DFT results

At the hybrid DFT (HSE06) level, InAs(100)/ZnSnAs₂(100), lattice match 3 (remark: not checked against measurements) shows a VBM of the film relative to the substrate of -0.09 eV and a CBM of the film relative to the substrate of -0.46 eV.